{"formula": "Nb₄W₅Ta", "sg": "P4/mmm", "xc": "PET-OMat-S (machine-learned potential)", "arithmetic mean of the Voigt and Reuss shear moduli [GPa]": 57.85, "E_Hill [GPa]": 160.0, "C11 [GPa]": 334.5, "C12 [GPa]": 175.6, "C13 [GPa]": 175.6, "C33 [GPa]": 333.9}
{"formula": "MgHg₂ZnTe₄", "sg": "P4̄m2", "xc": "PET-MAD-S 1.6+D3(BJ) (machine-learned potential)", "min. optical phonon freq. at Γ (imag. as negative) [1/cm]": 21.17}